First-principles data

Crystal & Symmetry & Case & Functional & Remark & Result \\
\hline
trigonal Al$_2$BAs$_3$ & P3m1, No. 156 & neutral As antisite on the Al site ($\mathrm{As_{Al}}$) (site 2 of 2), 24-atom supercell & HSE06 & doubtful & net magnetic moment of the simulation cell (spin only) 0.500 Bohr magnetons; maximum local spin moment 0.054 Bohr magnetons \\
tetragonal BST 50/50 & P4mm, No. 99 & neutral vacancy on the Ti sublattice ($\mathrm{V_{Ti}}$) (6-fold site), 30-atom supercell & rev-vdW-DF2 & doubtful: the moment doesn't fit the electron count, so bands are partly filled on this k-mesh & net magnetic moment of the simulation cell (spin only) 3.874 Bohr magnetons; maximum local spin moment 0.430 Bohr magnetons \\
chalcopyrite MgSiN2 & I-42d & neutral Mg vacancy, 32-atom cell & PBE & - & net magnetic moment of the simulation cell (spin only) 2 Bohr magnetons; maximum local spin moment 0.455 Bohr magnetons \\
ScSb3Se4Te2 & Cm & neutral Sb vacancy (site 2 of 3), 30-atom cell & PBE+D3(BJ) & doubtful & net magnetic moment of the simulation cell (spin only) 0.011 Bohr magnetons; maximum local spin moment 0.001 Bohr magnetons \\
2H-tungsten(IV) selenide & - & neutral vacancy on the W sublattice ($\mathrm{V_{W}}$), 24-atom supercell & LDA & doubtful: the moment doesn't fit the electron count, so bands are partly filled on this k-mesh & net magnetic moment of the simulation cell (spin only) 0.523 Bohr magnetons; maximum local spin moment 0.061 Bohr magnetons \\
monoclinic Fe$_2$TeSO$_8$F$_2$ & C2, No. 5 & neutral vacancy on the O sublattice ($\mathrm{V_{O}}$) (site 3 of 4), 28-atom supercell & PBEsol & - & net magnetic moment of the simulation cell (spin only) 0.000 Bohr magnetons; maximum local spin moment 3.679 Bohr magnetons \\
rhombohedral ordered Mg$_{0.6}$Zn$_{0.4}$O & R$\bar{3}$m, No. 166 & Cu-on-Mg substitution ($\mathrm{Cu_{Mg}}$) (site 2 of 2), 1/12 substitution & PBE & - & net magnetic moment of the simulation cell (spin only) 1 Bohr magnetons; maximum local spin moment 0.599 Bohr magnetons \\
WMoSSe3 & Pmn21 & neutral Mo-on-S antisite, 24-atom cell & LDA & - & net magnetic moment of the simulation cell (spin only) 2 Bohr magnetons; maximum local spin moment 1.404 Bohr magnetons \\
tetragonal Zr$_3$GeO$_8$ & I$\bar{4}$2m, No. 121 & vanadium-on-Zr substitution (4-fold site), 8.33% V doping & PBE & - & net magnetic moment of the simulation cell (spin only) 0.998 Bohr magnetons; maximum local spin moment 0.930 Bohr magnetons \\
Be4TeO7 & F-43m & neutral Te vacancy, 48-atom cell & PBE & doubtful & net magnetic moment of the simulation cell (spin only) 6.001 Bohr magnetons \\
delafossite CuLaO$_2$ & R$\bar{3}$m, No. 166 & neutral vacancy on the Cu sublattice ($\mathrm{V_{Cu}}$), 32-atom supercell & r2SCAN & - & net magnetic moment of the simulation cell (spin only) 1 Bohr magnetons; maximum local spin moment 0.145 Bohr magnetons \\
trigonal Ge$_2$Si & P3m1, No. 156 & In-on-Ge substitution ($\mathrm{In_{Ge}}$) (site 6 of 8), 3.12% In doping & SCAN & doubtful & net magnetic moment of the simulation cell (spin only) 0.333 Bohr magnetons; maximum local spin moment 0.031 Bohr magnetons \\